Computed values

Within DFT-r2SCAN, magnesium nickel phosphide (MgNiP) (space group I4$_{1}$md) is found to have a density of 4.23 g/cm³, an energy above competing phases of 70 meV/atom, a cohesive energy of 3.85 eV/atom and a states at Fermi level of 0.40 per eV per atom.